1. In2GeSiO7 (Cm), -0.75% biaxial strain in the (100) plane: MACE-MPA-0 (machine-learned potential) lowest optical phonon frequency at Γ (imaginary shown as negative) 95.02 cm-1
2. monoclinic In5PAs4 (Cm), -1.5% biaxial strain in the (001) plane: GFN1-xTB (tight binding) cell volume per atom 27.4 Å³/atom
3. TaSi2CGe2 (P3m1), at 6 GPa: PBEsol (remark: doubtful: the cells may differ in a second way, such as a distortion that only some of them made, so their differences needn't come from the stated change) density of electronic states g(E) within roughly 0.2 eV on either side of the Fermi level 0.321 states/eV per atom
4. monoclinic NbMo3S6Se2 (Pm): GFN1-xTB (tight binding) (remark: doubtful: it relaxed to a cell whose proportions differ from the given one's by over 8%) density of electronic states g(E) within roughly 0.4 eV on either side of the Fermi level 0.319 states/eV per atom, Voigt–Reuss–Hill shear modulus 20.71 GPa, Hill Young's modulus EH 54.82 GPa, ν_VRH 0.323